Simulation summary

According to PET-OMAD-S (machine-learned potential), a PdZrSb(001) slab (Pnma, no. 62) (4.0 Å slab) has a specific surface energy of 1.42 J m-2.
At the r2SCAN+rVV10 level, a CoPTe(010) slab (P2_1/c, no. 14) (8.7 Å slab) shows a specific surface energy of 1.31 J m-2.
At the SOGGA level, the (101) surface of Ca3La4 (I4/mmm) (7.4 Å film) (remark: doubtful: it includes the strain energy of another functional's geometry) shows a specific surface energy of 0.77 J m-2.
At the HSE level, an AlIn3N3P(11-20) slab (P3m1, no. 156) (3.5 Å slab) (remark: doubtful: it includes the strain energy of another functional's geometry) shows a specific surface energy of 0.50 J m-2.
According to HISS, an Ag5MgSr(100) slab (I-4m2, no. 119) (7.2 Å slab) (remark: doubtful: it includes the strain energy of another functional's geometry) has a specific surface energy of 0.84 J m-2.
According to vdW-DF-C09, an InMoO4(010) slab (Cmmm, no. 65) (10.2 Å slab) (remark: doubtful: it includes the strain energy of another functional's geometry) has a specific surface energy of 0.87 J m-2.
According to SOGGA, the (11-20) surface of YSc2S3 (P-3m1) (7.4 Å film) (remark: doubtful: it includes the strain energy of another functional's geometry) has a specific surface energy of 1.19 J m-2.
According to r²SCAN, an ordered CdS0.75Te0.25(11-20) slab (R3m, no. 160) (6.3 Å slab) has a specific surface energy of 0.38 J m-2.
According to r2SCAN+D3(BJ)-ATM, the (010) surface of Cd2Hg3S3Se2 (Imm2) (6.3 Å film) has a specific surface energy of 0.41 J m-2.
At the HSE level, a WV2TiN2(010) slab (Imm2, no. 44) (4.2 Å slab) (remark: doubtful: it includes the strain energy of another functional's geometry) shows a specific surface energy of 1.93 J m-2.
At the DFT-LDA level, a Ni3Fe2Mn(100) slab (C2/m, no. 12) (7.4 Å slab) (remark: doubtful: it includes the strain energy of another functional's geometry) shows a specific surface energy of 3.06 J m-2.
According to GGA-PBEsol, a CuAuSeS3(001) slab (P2_1/m, no. 11) (15.3 Å slab) has a specific surface energy of 0.31 J m-2.
At the r²SCAN level, the (100) surface of Nb5Pd2 (I4/mmm) (8.2 Å film) shows a specific surface energy of 2.45 J m-2.
According to r²SCAN, a BiU2N2(101) slab (I4/mmm, no. 139) (7.4 Å slab) has a specific surface energy of 1.09 J m-2.
At the r²SCAN level, a Ba2NaO6I(110) slab (Fm-3m, no. 225) (11.7 Å slab) shows a specific surface energy of 0.88 J m-2.
At the MACE-MPA-0 (machine-learned potential) level, an orthorhombic Cu2GeSe3(010) slab (11.7 Å slab) shows a specific surface energy of 0.29 J m-2.
According to r²SCAN, a Mo2TaTi(110) slab (P4mm, no. 99) (11.1 Å slab) has a specific surface energy of 2.56 J m-2.
At the r2SCAN+D4 level, a ZnSrO2(010) slab (Pnma, no. 62) (6.6 Å slab) shows a specific surface energy of 1.21 J m-2.
According to PET-MAD-S 1.6 (machine-learned potential), an AuPtRhTi(100) slab (I-4m2, no. 119) (5.9 Å slab) has a specific surface energy of 2.15 J m-2.
According to HISS, a PtAs(10-10) slab (P6_3/mmc, no. 194) (10.1 Å slab) (remark: doubtful: it includes the strain energy of another functional's geometry) has a specific surface energy of 0.65 J m-2.
At the r²SCAN level, a PbCoRuO6(11-20) slab (P312, no. 149) (5.0 Å slab) shows a specific surface energy of 0.69 J m-2.
According to HISS, a Pd3V(0001) slab (P6_3/mmc, no. 194) (6.6 Å slab) (remark: doubtful: it includes the strain energy of another functional's geometry) has a specific surface energy of 1.15 J m-2.
According to N12-SX, a LaSrAsS(11-20) slab (R3m, no. 160) (8.6 Å slab) (remark: doubtful: it includes the strain energy of another functional's geometry) has a specific surface energy of 0.92 J m-2.
At the SevenNet-0 (machine-learned potential) level, a Ga2MoTi2(100) slab (P4/mbm, no. 127) (13.5 Å slab) shows a specific surface energy of 1.95 J m-2.